Computed values

* InGaZnO4 (amorphous, quench rate = 270 K/ps), Ga atom (neighbours O at 1.81, 1.85 and 1.92 Å; nearest metal Ga at 3.10 Å; 1.89 Å from the defect) with the most spin in its sphere at an O vacancy (charge +1; the missing O was bonded to 1 In, 1 Ga and 2 Zn; nearest metals Ga at 1.9 Å, In at 2.2 Å, Zn at 2.4 Å, Zn at 2.6 Å and Ga at 3.4 Å): r²SCAN (remark: a learned potential made the glass; this form is never the stable one in HSE06) s-like net spin within the atom's PAW radius 0.106 electrons, p-orbital spin population in the atom's PAW sphere 0.104 electrons, d contribution to the atomic spin moment inside the PAW sphere 0.005 electrons
* diamond-cubic Ge [Fd-3m], Rh on Ge's site, net spin 1 μB at charge 0 and 0 μB at charge -1: DD-r²SCAN (remark: the carrier changes its orbital on the way; from an extrapolated curve; such barriers missed their lab check, and real ones can be far lower) classical thermal barrier for electron capture from the 1D configuration-coordinate model, starting charge state 0 0.00 eV, height of the crossing point above the initial-state minimum in the configuration coordinate diagram, hole capture at q = -1 0.17 eV
* GaN [P63mc], recoiling Ga atom, wurtzite structure, bonded to 4 N, 192-atom cell at 0 K, kicked about 3° off the line of one of its bonds, away from that neighbour, 67° from pointing at a bonded neighbour, 72° from the c axis, on a line that passes 1.3 Å from the Ga atom 4.3 Å ahead, one trajectory after a recoil of 24.8 eV: HSE06 on r²SCAN geometries (remark: not checked against measurements) total formation energy of the relaxed residual defects 11.72 eV
* silicon-rich a-SiN:H ([H] = 13 at.%, cell composition Si52N56H16), reaction Si-N + NH3 → Si-NH2 + H-N of one molecule with one Si-N bond, at one 1.78 Å bond picked as typical, with the attacked Si bonded to 3 N and 1 Si, and the leaving N to 3 Si at angles of 116° and 122° to the bond: rev-vdW-DF2 on r²SCAN+rVV10 geometries (remark: not checked against measurements; the glass is a bond-switching model) ΔE(free molecule + empty glass → pre-reaction complex) -0.56 eV
* a-Al3O3N, one H2 molecule, most stable site in a single supercell, center 2.54 Å from the nearest unperturbed host atom, shortest guest–host distance d(H–O) = 2.24 Å, static: r²SCAN+rVV10 (remark: a learned potential made the glass; for the intact gas, which may also react with the glass) harmonic vibrational frequency of the guest's highest mode with the glass atoms frozen 4290 1/cm, rigid-host harmonic frequency ω of guest mode 2 (in descending order of frequency) 650 1/cm, 3rd highest harmonic vibrational wavenumber of the guest in the rigid glass 550 1/cm, 4th highest guest harmonic frequency in the frozen-host approximation 470 1/cm, 5th highest guest harmonic frequency in the frozen-host approximation 370 1/cm, 6th highest guest harmonic frequency in the frozen-host approximation 320 1/cm
* Al(CH3)Cl(a) → Al(CH3)(a) + Cl(a) on the W(110) facet: harmonic transition-state theory on rev-vdW-DF2 (remark: this method missed its lab check on barriers; a bond is so stretched that an adsorbate may be little more than its pieces) base-10 logarithm of the forward reaction rate constant in s⁻¹ at 200 °C 12.2, base-10 logarithm of the forward reaction rate constant in s⁻¹ at 300 °C 12.2, base-10 logarithm of the forward reaction rate constant in s⁻¹ at 400 °C 12.3
* gaseous GeI3, name: triiodogermyl radical: ωB97M-V//ωB97X-D3(BJ) I 5p AO contribution to the excess-electron MO (optimized anion) 60 %, Ge 4p AO contribution to the excess-electron MO (optimized anion) 20 %, Ge 4s AO contribution to the excess-electron MO (optimized anion) 19 %, r_rms (added-electron orbital, anion at its optimized geometry) 2.5 Å
* unsupported (011) nanosheet comprising 8 cationic layers of m-Hf0.5Zr0.5O2 (P21/c), 4 H2O adsorbed on each side of the slab per 38 Å² cell, alternating Hf and Zr cation planes: r²SCAN+rVV10 (remark: not checked against measurements; some molecules are loosely bound and turn easily; sensitive to the arrangement of H) average bond length of 3-fold coordinated O at the surface with the lower vacuum level 2.09 Å, average Bader charge Q_B of oxygen with 3 neighbouring cations at the face where the vacuum level is lower -1.31 e, average bond distance d_avg on the lower-vacuum-level face for OH coordinated by 1 cation 2.10 Å, average Bader charge of OH bonded to 1 cation on the surface with the lower vacuum level -0.69 e, average bond length of OH bonded to 2 cations on the surface with the lower vacuum level 2.12 Å, mean Bader charge on OH coordinated to 2 cations on the lower-vacuum-level side -0.68 e